{"compound": "Ta5Mn", "space_group": "P4/mmm", "method": "DFT-HSE06", "formation energy from the elements [eV atom⁻¹]": 0.2}
{"compound": "ScInAl2N4", "space_group": "P-4m2", "method": "PET-OMat-S (machine-learned potential)", "formation energy from the elements [eV atom⁻¹]": -1.1}
{"compound": "orthorhombic Ru-Cu compound RuCu2", "space_group": "Cmcm", "method": "DFT-PBEsol", "formation energy from the elements [eV atom⁻¹]": 0.3}
{"compound": "tetragonal zirconium tantalum niobium nitride ZrTaNb2N4", "space_group": "P4mm", "method": "rVV10", "remark": "doubtful: it includes the strain energy of another functional's geometry", "formation energy from the elements [eV atom⁻¹]": -1.2}
{"compound": "YZn3Al2", "space_group": "P6/mmm", "method": "BEEF-vdW", "formation energy from the elements [eV atom⁻¹]": -0.2}
{"compound": "trigonal potassium rhodium sulfide KRhS2", "space_group": "P-3m1", "method": "DFT-PBEsol", "formation energy from the elements [eV atom⁻¹]": -0.8}
{"compound": "monoclinic ordered PtSe1.5S0.5", "space_group": "P2/m", "method": "optB88-vdW", "remark": "doubtful: it includes the strain energy of another functional's geometry", "formation energy from the elements [eV atom⁻¹]": -0.4}
{"compound": "tetragonal Cs2Sr2PBi", "space_group": "P4mm", "method": "mBEEF", "formation energy from the elements [eV atom⁻¹]": -0.8}
{"compound": "TiNb2B4", "space_group": "Immm", "method": "DFT-HSE06", "formation energy from the elements [eV atom⁻¹]": -1.0}
{"compound": "cubic Sr-Ag-In compound SrAg2In", "space_group": "F-43m", "method": "DFT-HSE06", "formation energy from the elements [eV atom⁻¹]": -0.1}
{"compound": "rhombohedral Cd2Zn3S4Se", "space_group": "R3m", "method": "r2SCAN+SOC", "formation energy from the elements [eV atom⁻¹]": -0.9}
{"compound": "RbSnP", "space_group": "R3m", "method": "WC", "formation energy from the elements [eV atom⁻¹]": -0.4}